Simulation summary

formula  symmetry  system  functional  remark  result
alpha-Ga2O3  -  substitutional Cl on the O site, defects of charge +1 at 1 × 10²⁰ cm⁻³, no scattering by free electrons or holes  r²SCAN + T-matrix and Boltzmann transport  this method missed its lab check on dopants that give free carriers; the defect's scattering is probably a little low  mean phonon relaxation rate due to defect scattering at 1.5 THz 0.90 ns⁻¹; mean phonon relaxation rate due to defect scattering at 2 THz 3.3 ns⁻¹; mean phonon relaxation rate due to defect scattering at 3 THz 45 ns⁻¹; mean phonon relaxation rate due to defect scattering at 4 THz 83 ns⁻¹; mean phonon relaxation rate due to defect scattering at 6 THz 75 ns⁻¹; mean phonon relaxation rate due to defect scattering at 8 THz 100 ns⁻¹
zinc-blende GeSi  F-43m  Co on Ge's site, ordered model, neutral, 1 unpaired electron, 1e20 defects/cm³  r²SCAN + T-matrix and Boltzmann transport  this method missed its lab check; leaves out scattering by the defect's spin or reorientation; rough, as its electronic state depends on the k-points; the real, disordered material conducts heat much less well  mean phonon relaxation rate due to defect scattering at 0.5 THz 0.24 ns⁻¹; mean phonon relaxation rate due to defect scattering at 1 THz 6.4 ns⁻¹; mean phonon relaxation rate due to defect scattering at 1.5 THz 120 ns⁻¹; mean phonon relaxation rate due to defect scattering at 2 THz 200 ns⁻¹; mean phonon relaxation rate due to defect scattering at 3 THz 62 ns⁻¹; mean phonon relaxation rate due to defect scattering at 4 THz 68 ns⁻¹